DFT results

Hf3GeO8 [I-42m], vacancy on the oxygen sublattice, 8i position, fractional coordinates 0.21, 0.21, 0.41; r2SCAN with HSE06 band edges; (2+/0) level relative to the valence band maximum 2.88 eV; (2+/0) level's depth below the conduction band minimum 3.50 eV